Simulation summary

Crystal	Space group	experiment	Theory	Heat of formation [eV per atom]
CaLaCrVO₆	Pc	-	r²SCAN+rVV10	-3.16
RhPt5	C2/m	-	r2SCAN	-0.01
Ti₇Sn₃H₂	Cmmm	-	r2SCAN	-0.43
Sr₂AuPb₂	C2/m	-	r2SCAN	-0.70
Ti3S4	C2/m	-	r2SCAN	-1.63
C15 NbCo₂	-	formation enthalpy -13.7 kcal/mol, or -0.198 eV/atom (298 K)	r2SCAN	-0.07
Ge₃Te₄	R3̄m	-	r²SCAN+D4	-0.02
WMn₂B₄	Immm	-	r2SCAN	-0.39
Y₂S₃	R3̄c	Y2S3 (P21/m): formation enthalpy -1180 kJ/mol (298 K)	r2SCAN	-2.39
U₂N₂S	P3̄m1	-	r2SCAN	-1.89
Ag₂CdSiTe₄	I4̄2m	-	r2SCAN	-0.22
Ti₂CoNi	P4/mmm	-	r2SCAN	-0.37
BiScO₄	P2/c	-	r2SCAN	-2.14
zinc-blende ZnS	F4̄3m	formation enthalpy -205.98 kJ/mol (sphalerite, 298.15 K)	r²SCAN+rVV10	-0.97
Lu₃Ru	Pnma	-	r2SCAN	-0.36
BiGeSe	C2/m	-	r²SCAN+rVV10	-0.08
Ba2SiTe4	P21/m	-	r²SCAN+rVV10	-1.28
Nd₂Zr₃O₈Cl₂	Pbcn	-	r²SCAN+rVV10	-3.55
Ta₂Mn₃Ru	P6₃/mmc	-	r2SCAN	-0.18
Ti₂ReB₂	P4/mbm	-	PBEsol	-0.88
K₂Ga₂Sb₂O₇	P3̄m1	-	r2SCAN	-1.85
half-Heusler LiCdP	F-43m	-	r2SCAN	-0.57
Hf₃Bi₂Sb	Cmcm	-	optB86b-vdW	-0.34
SrLaNiRuO₆	Pc	-	r2SCAN	-2.32